Simulation summary

- Ni-doped Σ13 (510)[001] symmetric tilt GB in fcc Cu, substituting for Cu, 3.07 solute atoms per nm²: r2SCAN (remark: the solute's site lies off the boundary plane) minimum Ni–Cu separation 2.43 angstrom, net atomic charge of the Ni solute from Bader analysis -0.07 e, additional expansion perpendicular to the boundary plane vs. the clean boundary -0.04 angstrom
- cubic yttrium oxide (Ia$\bar{3}$, no. 206), substitutional zirconium on the yttrium site (ZrY), charge -1, on the Y site with 6 O at 2.25 to 2.33 Å, atom: Zr with 6 O at 2.11 to 2.74 Å, part of the defect: HSE06 ΔSCF on r²SCAN geometries (remark: such values missed their lab check, which had only other elements) Zr 3d core-level binding energy shift relative to substitutional Zr on the Y site in charge state +1 -2.31 eV
- isolated slab with 6 metal-atom layers built from bulk P42/nmc Hf$_{0.5}$Zr$_{0.5}$O$_2$ in the (101) orientation, indexed on a 3.6 × 3.6 × 5.2 Å cell, Hf and Zr in alternate planes, with 2 H2O taken up on each face, doped with 1 Si for Hf per 45 Å² cell, dopants in the outermost cation layer at the face with the higher vacuum level before doping: one-shot HSE06 on r²SCAN+rVV10 orbitals and geometries (remark: not checked against measurements) energy of solution of silicon from α-cristobalite, releasing monoclinic HfO$_2$ 0.585 eV per Si
- bixbyite indium oxide, substitutional phosphorus on the oxygen site (PO), charge +2, spin 1/2, about C1 symmetry, nucleus: In with 6 O at 2.10 to 2.26 Å, 3.26 Å from the atom with the most spin: r²SCAN on HSE06 geometries (remark: this charge is never the stable one; the isotropic part lacks core polarization) Fermi contact hyperfine parameter a of ¹¹⁵In 44.8 MHz, axial hyperfine parameter b for indium-115 (with A∥ = a + 2b) 3.41 MHz
- monoclinic hafnium oxide, yttrium–scandium defect pair (YHf–ScHf), charge -1, spin 1/2, about C1 symmetry, nucleus: O with 1 Sc at 2.15 Å and 2 Hf at 2.17 to 2.22 Å, with the most spin: HSE06 (remark: this charge is never the stable one) isotropic ¹⁷O hyperfine constant A$_{iso}$ -44.5 MHz, axial component of the ¹⁷O hyperfine tensor, (A∥ − A$_{iso}$)/2 -120 MHz, ¹⁷O C$_Q$ -14.2 MHz, electric field gradient asymmetry parameter 0.10, spin density integrated over the atom's Voronoi cell 0.812 electrons, net s-electron spin within the atom's projector augmented-wave sphere 0.011 electrons
- thermal atomic layer deposition of molybdenum on Mo(111) from alternating pulses of MoO$_2$(acac)2 and SiH$_4$, doses: 10 Pa for 2 s then 100 Pa for 10 s, with 5 s purges, acac: acetylacetonate: a mean-field microkinetic model on r²SCAN+rVV10//rev-vdW-DF2 (worse than guessing on published processes) (remark: this model missed its lab check; the precursor already loosens a ligand as it lands; the model has no sink for the precursor's carbon, so any that stays limits growth; no growth of Mo, with solid MoSi2 favoured; that may be false, as this functional puts deposition too far uphill) net Mo growth per cycle at 400 °C 0.00 atoms/nm²
- outward diffusion of B at the Rh(110) surface, 1.6 B atoms/nm², from its most stable site up to 2.15 Å deep to that on the surface: r²SCAN+rVV10 + harmonic transition-state theory on rescaled rev-vdW-DF2 geometries and vibrations (remark: not checked against measurements; a host atom moved far off its site) log₁₀ k (T = 200 °C, k in s⁻¹) 11.2, log₁₀ k (T = 300 °C, k in s⁻¹) 11.5, log₁₀ k (T = 400 °C, k in s⁻¹) 11.7
- ordered ZnSe$_{0.25}$S$_{0.75}$ (P$\bar{4}$3m, no. 215), interstitial silicon ($\mathrm{Si_{i}}$), an ordered alloy: HSE06 nearest-neighbor Si-S distance (charge state +2) 2.25 angstrom, nearest-neighbor Si-S distance (charge state 0) 2.06 angstrom, nearest-neighbor Si-S distance (charge state -1) 2.14 angstrom
- amorphous Ga2O3, O atom (bonded to 3 Ga; to 4 Ga without the defect; 2.90 Å from the defect) at an O vacancy (charge +2; the missing O was bonded to 4 Ga; nearest metals Ga at 2.0 Å, Ga at 2.1 Å, Ga at 2.5 Å, Ga at 2.7 Å and Ga at 3.1 Å): HSE06 on r²SCAN geometries (remark: such values missed their lab check; a learned potential made the glass) ¹⁷O NMR quadrupolar coupling parameter C_Q 5.51 MHz
- ZrO$_2$:(Y,H) in the polar Pca2₁ phase, 6.25% cation-site Y and 3.12% anion-site H, stress-free, one quasi-random Zr30Y2O62H2 cell: PBEsol (remark: not checked against measurements) polycrystalline bulk modulus in the Hill approximation 202 GPa, Hill shear modulus, G$_H$ 98 GPa
- the reaction CH2CH* → C2H2* + H* on Al/Cu-terminated θ-CuAl2(101): harmonic transition-state theory on optB88-vdW//rev-vdW-DF2 (remark: the same calculation in rev-vdW-DF2 missed its lab check on barriers) log₁₀ of the forward rate constant k$_f$ (s⁻¹) at 200 °C 1.5, log₁₀ of the forward rate constant k$_f$ (s⁻¹) at 300 °C 3.5, log₁₀ of the forward rate constant k$_f$ (s⁻¹) at 400 °C 4.9, lg(k$_{rev}$/s⁻¹) at 300 °C, site-normalised, unit coverages 4.3
- rutile titanium dioxide, magnesium–fluorine defect pair (MgTi–FO), charge 0, spin 1/2, about C1 symmetry, nucleus: Mg with 1 F at 2.01 Å and 5 O at 2.02 to 2.06 Å, part of the defect, 2.06 Å from the atom with the most spin: DD-PBE0 on HSE06 geometries (remark: this charge is never the stable one; the isotropic part lacks core polarization) A$_{iso}$(²⁵Mg) 2.40 MHz, axial component b of the ²⁵Mg hyperfine tensor (A$_∥$ = A$_{iso}$ + 2b) -0.27 MHz
- EtOH adsorbed on bare Si(111), with adatoms and rest atoms (2×2), coverage 0.65 per nm², intact: ωB97M-V//r²SCAN+rVV10 (remark: the same calculation in r2SCAN+rVV10 missed its lab check) binding energy to the surface (negative if bound) -0.83 eV
- third transition state in the aqueous cleavage of the Si-O bond of Si(OH)$_2$F-OSi(OH)$_3$ (a cluster model of SiO$_2$) by water (helped by HF), 3 further explicit waters, etchant at 1 mol/L, associative path; at this point: Si-O breaks: ωB97M-V/SMD//B3LYP-D4 WBI(Si–O_leaving) 0.19, IAO-derived charge of the silicon center 1.97 e, IAO partial charge of the leaving oxygen atom -0.89 e
- hexagonal lanthanum oxide, vacancy–hafnium defect pair (VO–HfLa), charge 0, spin 1/2, on the O site with 4 La at a mean 2.39 Å, about Cs symmetry, nucleus: La with 6 O at 2.34 to 2.76 Å, 3.86 Å from the atom with the most spin: HSE06 (remark: hardly checked against measurements for such a metal; this charge is never the stable one; the orbital term is left out, and may be large; the isotropic part lacks core polarization) ¹³⁹La isotropic hyperfine coupling constant 100 MHz, anisotropic ¹³⁹La hyperfine coupling constant b (A∥ = a + 2b) 13.6 MHz
- an O vacancy with added N near the interface of amorphous Al2O3 on ZnO(11-20), 0.5 Å into the ZnO from interface 1: HSE06 (remark: one site in one model) net spin polarization N↑ − N↓ in charge state -1 0.00 μB, shortest interatomic distance from the N atom to a bonded neighbour, Al, charge state -1 1.825 angstrom, IAO-based partial atomic charge on N at total charge -1 -1.61 e
- F transport along the coincidence interface of Ru(0001) with TiN(111), Ti-terminated, matched at 16:13 surface cells, rotated by 13.9°, TiN strained by 0.3% and 0.3%: r2SCAN (remark: this method missed its lab check; an idealized interface) migration energy of the F–vacancy pair on Ru sites along [2$\bar{1}$$\bar{1}$0] 2.98 eV, migration energy of the F–vacancy pair on Ru sites along [01$\bar{1}$0] 2.98 eV, activation energy for migration of interstitial F along [2$\bar{1}$$\bar{1}$0] 2.04 eV, activation energy for migration of interstitial F along [01$\bar{1}$0] 2.04 eV
- ligand substitution in water (C$_6$H$_4$O$_2$²⁻ + [Ti(H$_2$O)$_6$]³⁺ ⇌ [Ti(C$_6$H$_4$O$_2$)(H$_2$O)$_4$]⁺ + 2 H$_2$O), ligand, in any protonation state: catecholate: PBE0-D3(BJ)/SMD//B3LYP-D4 with 12 explicit outer waters (remark: the same calculation in ωB97M-V/SMD missed its lab check; the method's mean absolute error on like measurements is 3.3 log units) log10 of the association constant at 25 °C 21.7
- pristine (001) facet of monoclinic-phase ZrO$_2$, etch step (*Cl)3(*O)(*OH)ZrCl → the surface without it + ZrCl4(g) (ZrCl4 leaving; once the site has reacted with 4 HCl), 1.07 nm² cell: HSE06-D3(BJ)//r²SCAN+rVV10 (remark: the surface is metastable, as it has a lower form) calculated thin-slab energy gap before the reaction step, taking surface states into account 4.51 eV, slab HOMO energy vs. vacuum before the reaction step -8.06 eV, position of the slab's lowest empty level prior to reaction, with the vacuum level set to zero -3.55 eV, calculated electronic band gap of the thin slab model at the end of the step, including surface states, with any evolved gas removed 5.06 eV, highest occupied energy level of the slab relative to vacuum after the reaction step and removal of any gaseous product -6.92 eV, E$_{LUMO}$ − E$_{vac}$ of the slab (after the step, any gaseous product desorbed) -1.87 eV
- gaseous Fe(CO)3(PF3), name: tricarbonyl(trifluorophosphine)iron: B2GP-PLYP-D3(BJ)//ωB97X-D3(BJ) (remark: not checked against measurements; a ground state's spin is unsure; spin-contaminated) IE_v 8.76 eV, adiabatic ionization energy 7.84 eV, adiabatic electron affinity (AEA) 2.32 eV
- gas-phase reaction CH3CH2N(CH3)CH3 → N(CH3)2 + C2H5: RPBE//PBE0-D3(BJ) ΔH_298K of reaction 264.0 kJ/mol
- ruthenium (P6$_3$/mmc, no. 194), vacancy-trapped sulfur, S next to 9 Ru, including the vacancy's formation, S taken from S2 gas: RPBE on rescaled r²SCAN geometries (remark: not checked against measurements) energy of solution ΔE$_{sol}$ (ZPE not included) 1.43 eV, impurity solution energy after r2SCAN zero-point correction 1.44 eV
- a bilayer of ZrSSe (S-Zr-Se from the bottom) on SnSe2 sliding from AbC AbC to AbC BcA stacking, sites lettered from the bottom, anions in capitals, strained to a common lattice: r²SCAN+rVV10 (remark: not checked against measurements) unit cell length a 3.773 angstrom, ε$_{biax}$(SnSe$_2$ layer) -1.11 %, biaxial strain of the ZrSSe (S-Zr-Se from the bottom) layer 1.07 %, absolute electrostatic potential step across an isolated ZrSSe layer on this lattice 0.092 V, Δ(V$_{vac}$,top − V$_{vac}$,bottom) 14.4 mV, 2D switchable OOP polarization (half the absolute change in dipole moment per area) 0.064 pC/m
- reaction Ni(CO)* → Ni* + CO* on Ni-terminated δ-Ni2Si(100) (axes b < a < c) precovered with 15.3 Si per nm², 1.05 nm² cell: harmonic transition-state theory on optB88-vdW//rev-vdW-DF2 (remark: the same calculation in rev-vdW-DF2 missed its lab check on clean surfaces' barriers; the barrier may be far too high, as the path may not begin at the reactant's lowest pose) log₁₀ of the forward rate constant k$_f$ (s⁻¹) at 200 °C 1.8, log₁₀ of the forward rate constant k$_f$ (s⁻¹) at 300 °C 3.6, log₁₀ of the forward rate constant k$_f$ (s⁻¹) at 400 °C 5.0